First-principles data

DFT-r2SCAN run on Mg2Rh (I4/mmm), (110) surface, 11.2 Å film (remark: doubtful) finished: D(E) averaged from about 0.2 eV below to about 0.2 eV above EF = 0.448 states/eV per atom
DFT-r2SCAN run on Ta3B2 (P4/mbm), (101) surface, 8.7 Å film finished: D(E) averaged from about 0.2 eV below to about 0.2 eV above EF = 0.454 states/eV per atom